Simulation summary

* Mo (110), bare, reaction Hf(NMe2)4 → Hf(NMe2)3* + NMe2* (Hf(NMe2)4 = tetrakis(dimethylamido)hafnium) at a full inhibitor layer of butylphosphonic acid (bound by BuPO3H2 → PC4H10O3* + ½ H2; 5.9 per nm²), 1.54 nm² cell, gas at 10 Pa: transition-state theory on optB88-vdW//r²SCAN+rVV10 (remark: not checked against measurements; a structure isn't fully relaxed; a surface atom is drawn up, over an unknown barrier; an inhibitor lifts off the surface, over an unknown barrier; from a constrained structure, not a true saddle; includes a rearrangement of the surface; its electronic state is in doubt; the inhibitors move aside, over an unknown barrier; the top may be a constrained point on the way into the layer; with estimated vibrations) log10 of the rate constant of the reaction from the adsorbed state in s⁻¹ (250 °C) -48.9